First-principles data

Nb2S in P4/nmm, (001) facet by r2SCAN+rVV10 -> work function 4.2 eV
Zn5Te4Se in P3m1, Br(i) defect by r2SCAN+rVV10 -> volume that one added Br atom takes up 32.2 Å³, change of the cell's net moment with one Br atom added 0.50 μB
HoRuGa3 in Pm-3m, species: O2 by r2SCAN+rVV10 -> energy given off on taking up O2 11.41 eV per molecule, mass that the first step takes up as O2 1.7 %
YPt7Sb2 in I4/mmm, (118) facet by r2SCAN meta-GGA -> work function 4.8 eV
Fe5B6 in Cmmm by r2SCAN+rVV10 -> density 6.64 g/cm³, energy above competing phases 53 meV/atom, cohesive energy 5.88 eV/atom, states at Fermi level 0.46 per eV per atom
Ba2FeUO6 in Fm-3m, Co(i) defect by r2SCAN+U -> volume that one added Co atom takes up 32.6 Å³, change of the cell's net moment with one Co atom added 1 μB
rock-salt scandium bismuthide in Fm-3m by r2SCAN+rVV10 -> calculated band gap 0.0 eV
Ag2SiTe2S in Cmc21 by HSE06 hybrid DFT -> calculated least direct gap 1.62 eV, calculated band gap with spin-orbit coupling 1.18 eV
spinel ZnIn2O4 in Fd-3m by r2SCAN meta-GGA -> energy of a vacancy of O in a face 2.54 eV
CaAg2O4 in I41/a by HSE06 hybrid DFT -> formation energy -0.8 eV per atom
Lu7Nb8CrC16 in P-1, no spin by r2SCAN meta-GGA -> calculated band gap 0.0 eV
CsTm2Cu3Se5 in Cmcm by derived from HSE06, and from the study of doping limits (r2SCAN+rVV10, against HSE06's band edges) -> span between the two doping limits 0.65 eV
In2TeS2 in I41md by r2SCAN+rVV10 -> magnetic moment 0.0 μB per atom
SrPtZn in Cmcm by r2SCAN meta-GGA -> magnetic moment 0.0 μB per atom
Ta4Ru in I4/m, (211) facet by r2SCAN+rVV10 -> surface energy 3.3 J/m²
CaZn2 in P63/mmc by r2SCAN meta-GGA -> mean energy of a set of vacancies 0.96 eV
NbRe in Cmmm, (010) surface by r2SCAN meta-GGA -> surface energy 2.8 J/m²
Th2Zr3Si4 in P21/c by r2SCAN meta-GGA -> formation energy -0.9 eV per atom
Ge3As2Se6 in R-3m by HSE06 hybrid DFT -> calculated band gap 0.6 eV
AuRuTe4 in P2/m by r2SCAN meta-GGA -> density 8.24 g/cm³, energy above competing phases 56 meV/atom, cohesive energy 3.32 eV/atom, states at Fermi level 0.40 per eV per atom
Bi4In16OTe12 in Pm, no spin by r2SCAN+rVV10 -> volume 29 Å³ per atom
Co8Ni23Cu in P4/mmm by r2SCAN meta-GGA -> volume 11 Å³ per atom
ScWOs in Cmcm by r2SCAN+rVV10 -> bulk modulus 227 GPa
sigma-phase Ta2Ir by r2SCAN meta-GGA -> formation energy -0.6 eV per atom